{"compound": "Sr3Rh2O7", "space_group": "Ccce", "method": "r2SCAN meta-GGA", "average volume per atom [Å³ per atom]": 13.1}
{"compound": "Sr3Al3N5", "space_group": "P-1", "method": "r²SCAN+rVV10", "D_calc [g/cm3]": 4.30, "energy relative to the most stable decomposition products [meV atom⁻¹]": -3, "cohesive energy Ec [eV atom⁻¹]": 5.08}